First-principles data

HSE06 on r2SCAN geometries run on low-density amorphous InGaZnO4 (5.24 g/cm³), metal atom (of those within 4 Å) whose 1s level changes most at an O vacancy (charge +2) (remark: such values missed their lab check; a learned potential made the glass; some sites aren't minima in HSE06; most sites include a lasting rearrangement of the glass) finished: average magnitude of C_Q(⁶⁷Zn) over 20 such Zn sites = 41.2 MHz, ⁶⁷Zn C_Q magnitude (min of 20 Zn sites) = 13.7 MHz, ⁶⁷Zn C_Q magnitude (max of 20 Zn sites) = 58.3 MHz, 1σ width of the distribution of zinc-67 quadrupolar coupling (C_Q) magnitudes over 20 Zn sites = 14.3 MHz, size of the quadrupole coupling C_Q of ⁶⁷Zn (mean over the 11 sites where it's bonded to 3 O) = 51.8 MHz, size of the quadrupole coupling C_Q of ⁶⁷Zn (mean over the 9 sites where it's bonded to 4 O) = 28.3 MHz